DFT-LDA gives polar orthorhombic (Pca21) HfO$_2$ with 6.25% Ce on the cation sites, the dopants filling adjacent cation planes in turn, normal to the b axis (uniform P → −P switching, O through the cation planes via Pbcm, unstressed Hf$_{30}$Ce$_2$O$_{64}$ cell) (remark: not checked against measurements) a polarisation switching barrier of 167.8 meV per formula unit, an energy of the switched state relative to the initial state, with the dopant sites unchanged of -0.1 meV per formula unit and a ½ΔP on switching, c-axis component of 68.6 μC cm⁻².

scalar-relativistic Hartree-Fock predicts that a neutral C atom interacting with a neutral Os atom in vacuum (lowest-lying state found, central collision (b = 0), energy in the centre-of-mass frame) (remark: not checked against measurements; lacks spin-orbit coupling, which matters here) has a minimum approach distance at an energy of 1 eV of 1.381 Å, a minimum approach distance at an energy of 3 eV of 1.321 Å, a minimum approach distance at an energy of 10 eV of 1.203 Å, a minimum approach distance at an energy of 30 eV of 1.046 Å and a minimum approach distance at an energy of 100 eV of 0.842 Å.

ωB97M-V//ωB97X-D3(BJ) gives the gas-phase dissociation MoCl3(NEtMe)⁻ → MoCl3 + NEtMe⁻ (remark: not checked against measurements) a fragmentation energy at 0 K of 4.47 eV.

optB88-vdW//rev-vdW-DF2 predicts that cyclo[CH$_2$CH$_2$CH$_2$CH$_2$CHCH]_ads → cyclo[CH$_2$CH$_2$CH$_2$CHCHCH]_ads + H_ads at the tungsten (110) surface (remark: the same calculation in rev-vdW-DF2 missed its lab check) has a barrier height from the adsorbed reactant to the transition state of 0.25 eV and a transition-state level on the energy profile, with the gas-phase reactant as zero of -1.43 eV.

optB88-vdW on rev-vdW-DF2 geometries gives an ordered monolayer of the phosphonic acid C12H11O3P (R-PO(OH)2 → RPO3H* + H*, R = biphenyl-4-yl, H* on a surface anion) on adsorbate-free anatase TiO$_2$(101) (molecular coverage 5.17 nm⁻², 2 per periodic cell) (remark: this kind of calculation missed its lab check; such changes were mostly too negative; not every molecule is bonded to the surface; protons moved, so the layer isn't quite the equation's product) a ΔWF upon coating (vacuum-level offset, band bending not included) of -1.77 eV.

LC-ωPBE predicts that a near-interface N dangling bond back-bonded to three Ga for SiO$_2$ on polar Al$_{0.25}$Ga$_{0.75}$N faces (1.0 Å into the Al0.25Ga0.75N from interface 2, the N face, (000-1), of Al0.25Ga0.75N against SiO2, total charge 0, reaction: N• + H2 → N-H + H) (remark: one path at one site in one model; not checked against measurements) has a forward reaction barrier of 0.49 eV, a reverse energy barrier of 1.17 eV and a ΔE$_{rxn}$ of -0.68 eV.

r²SCAN gives a Ta$_{\mathrm{Hf}}$-C$_{\mathrm{O}}$ pair in monoclinic HfO$_2$ (P2$_1$/c) (net charge +3, oxygen site of coordination number 3, defect symmetry C1) (remark: the structure may be metastable in r2SCAN) an average C–O bond length over 2 bonds to the defect C of 1.518 Å and a total magnetic moment (spin contribution) of 0 μ_B.

r²SCAN + T-matrix and Boltzmann transport gives the point defect Sc$_{\mathrm{Sn}}$ in rutile SnO$_2$ (P4$_2$/mnm) (defect charge -1, conc. 1E20 cm-3, temp. 300 K, relaxation-time approx., w/o free-carrier scattering) (remark: this method missed its lab check on dopants that give free carriers; the defect's scattering is probably a little low) a phonon frequency at 50% cumulative lattice thermal conductivity of 2.8 THz and a MFP at the 50% point of the phonon thermal conductivity accumulation function of 81 nm.

HSE06 on r²SCAN geometries gives a Ga atom (bonded to 4 O at 1.83 to 1.90 Å) in amorphous InGaZnO4 (defect-free, quenched sample 2) (remark: such values missed their lab check; a learned potential made the glass) a nuclear quadrupole coupling constant C_Q of ⁷¹Ga of -17.3 MHz.

transition-state theory on rev-vdW-DF2//r²SCAN+rVV10 (no better than guessing on published processes) predicts that the initial uptake of SiH4 with no inhibitor on bare Si0.5Ge0.5(100), with buckled dimers (p(2×2)) versus amorphous SiO2 with 4.1 OH per nm² (10 Pa precursor partial pressure) (remark: this method missed its lab check on sticking probabilities; first steps on ideal surfaces, not a film's selectivity; one patch of a glass that a learned potential made; the limits are for a further step that takes 1 s or no time; the slab has a lower form; this approach missed its lab check on selectivity) has a lower bound on log10 of the ratio of the uptake rate on bare SiGe to that on SiO$_2$ at 500 °C of 5.2, a lower bound on log10 of the ratio of the uptake rate on bare SiGe to that on SiO$_2$ at 600 °C of 3.3, a log10 uptake rate ratio (bare SiGe over SiO$_2$, 500 °C, upper bound) of 6.7 and a log10 uptake rate ratio (bare SiGe over SiO$_2$, 600 °C, upper bound) of 6.0.

rev-vdW-DF2 gives AlH$_2$(N(CH$_3$)$_2$)* → AlH(N(CH$_3$)$_2$)* + H* on Al/Rh-terminated RhAl(110) (remark: this method missed its lab check) a barrier height from the adsorbed reactant to the transition state of 0.03 eV and a transition-state level on the energy profile, with the gas-phase reactant as zero of -3.16 eV.

PBEsol on rescaled r²SCAN geometries predicts that the Ti_Cu + B_i defect complex in Cu (Fm$\bar{3}$m) (supercell with 108 lattice sites) (remark: not checked against measurements; the lone B has another site of nearly the same energy) has an E$_b$ of the most stable configuration found (E$_b$ > 0 for attraction) of 0.242 eV.

r²SCAN+rVV10 gives one HF molecule on free-standing monolayer 1H-MoS2 with one S vacancy in the upper face (remark: r2SCAN+rVV10 missed its lab check on the few such cases measured) an adsorption energy (in its physisorption well on the upper side, negative if bound) of -0.234 eV.

r²SCAN+rVV10 gives an adatom of Se on the Se face on free-standing monolayer WSSe (Janus 2H) a stable charge state at midgap Fermi level of 0.00 e.

TASK on r²SCAN+rVV10 geometries gives 2H-WSe2 (P63/mmc) with Ta on 12.5% of the W sites (2.0×10²¹ cm⁻³) (bulk layered crystal, periodic array of neutral dopants, at the undoped r2SCAN+rVV10 lattice, no spin-orbit coupling) (remark: not checked against measurements) a VBM shift upon doping, with host-core alignment of 0.210 eV, a retained spectral weight at the valence band maximum (VBM) of 92 %, an atom-projected weight of Ta at the valence band edge E$_V$ of 11 %, a valence band edge spin splitting (minority minus majority) of 0.031 eV, a change in CBM energy due to doping, with the host atom cores as reference of 0.092 eV and a remaining spectral weight at the bottom of the conduction band of 93 %.

r²SCAN-D4//ωB97X-D3(BJ) gives the gas-phase dissociative ionization e⁻ + Ta(NMe2)3 → Ta(NMe2)2 + NMe2⁺ + 2 e⁻ (remark: not checked against measurements; a ground state's spin is unsure; the ion is taken intact, though it has a lower isomer) a thermodynamic threshold energy at 0 K of 12.27 eV.